First-principles data

According to DFT (r2SCAN), pyrochlore Y2Pt2O7 has a largest eigenvalue of κ_lat (r2SCAN, phonon BTE, T = 300 K) of 21.01 W m-1 K-1, a MFP below which phonons contribute 50% of κ_lat at 300 K (r²SCAN, BTE) of 195.5 nm, a r2SCAN-BTE orientationally averaged lattice thermal conductivity at 300 K in the isotopically pure limit of 21.05 W m-1 K-1 and a four-phonon scattering fraction for heat-carrying modes at 300 K from the Boltzmann transport equation with r2SCAN of 3 %.